Calculated properties

formula, space group, functional, MCA constant [MJ/m³], magnetic anisotropy ΔE [meV per magnetic atom]
Zr2Fe3Ir, No. 166, r2SCAN + SOC, -0.83, -0.16
MnRh2Ir8, No. 12, r2SCAN + SOC, 0.66, 0.63
kagome Fe3Sn2, -, r2SCAN + SOC, -0.83, -0.14
Ba3CoSn2O9, No. 164, r2SCAN + SOC, 0.072, 0.092